Calculations on Fe3Sn (space group #225) with SevenNet-0 (machine-learned potential) yield a lowest Γ-point phonon frequency excluding acoustic modes (imaginary reported as negative) of 115.7 1/cm.

Calculations on Y2ScAlN4 (space group #160) with GGA-PBEsol yield a lowest Γ-point phonon frequency excluding acoustic modes (imaginary reported as negative) of 117.0 1/cm.

Calculations on Ga2Al3AsSb4 (space group #160) with GGA-PBEsol yield a lowest Γ-point phonon frequency excluding acoustic modes (imaginary reported as negative) of 32.37 1/cm.

With GGA-PBEsol, we obtain for MgZn5O6 (space group #157) a lowest Γ-point phonon frequency excluding acoustic modes (imaginary reported as negative) of 95.15 1/cm.

Calculations on Hf2PtNiGe2 (space group #160) with SevenNet-0 (machine-learned potential) yield a lowest Γ-point phonon frequency excluding acoustic modes (imaginary reported as negative) of 53.65 1/cm.

Calculations on Hf2V2CN3 (space group #12) with PET-MAD-S 1.6 (machine-learned potential) yield a lowest Γ-point phonon frequency excluding acoustic modes (imaginary reported as negative) of 115.2 1/cm.

Calculations on HgZnSeTe (space group #160) with GGA-PBEsol yield a lowest Γ-point phonon frequency excluding acoustic modes (imaginary reported as negative) of 29.51 1/cm.

With PET-MAD-S 1.6 (machine-learned potential), we obtain for CuInAl (space group #69) a lowest Γ-point phonon frequency excluding acoustic modes (imaginary reported as negative) of 70.95 1/cm.

With PET-OMat-S (machine-learned potential), we obtain for CoNiCu (space group #156) a lowest Γ-point phonon frequency excluding acoustic modes (imaginary reported as negative) of 108.2 1/cm.

With GGA-PBE, we obtain for SnSi4CGe4 (space group #44) a lowest Γ-point phonon frequency excluding acoustic modes (imaginary reported as negative) of 46.66 1/cm.

Calculations on FeCoNi (space group P3m1) with SevenNet-0 (machine-learned potential) yield a lowest Γ-point phonon frequency excluding acoustic modes (imaginary reported as negative) of 78.04 1/cm.

Calculations on Cs2ClBr (space group #166) with GGA-PBE yield a lowest Γ-point phonon frequency excluding acoustic modes (imaginary reported as negative) of 41.85 1/cm and an orientationally averaged electronic relative permittivity εr,∞ of 2.440.

Calculations on Zn5S2Se2Te (space group Imm2) with Stillinger-Weber (force field) yield a lowest Γ-point phonon frequency excluding acoustic modes (imaginary reported as negative) of 50.68 1/cm.

Calculations on TlGaGe2Te2 (space group #160) with PET-MAD-S 1.6+D3(BJ) (machine-learned potential) yield a lowest Γ-point phonon frequency excluding acoustic modes (imaginary reported as negative) of 30.69 1/cm.

With PET-OMat-S+D3(BJ) (machine-learned potential), we obtain for BaSbBr (space group #43) a lowest Γ-point phonon frequency excluding acoustic modes (imaginary reported as negative) of 38.27 1/cm.

Calculations on NbMoCN (space group #186) with PET-MAD-S 1.6 (machine-learned potential) yield a lowest Γ-point phonon frequency excluding acoustic modes (imaginary reported as negative) of 110.4 1/cm.